Crystal, Symmetry, System, Method, E_strained − E_unstrained [meV per atom], "Average in-plane normal stress (+ tensile, − compressive) [GPa]"
HfPtSi, F-43m, under biaxial strain of -0.75% in the (111) plane, vdW-DF-cx, 2.077, -2.405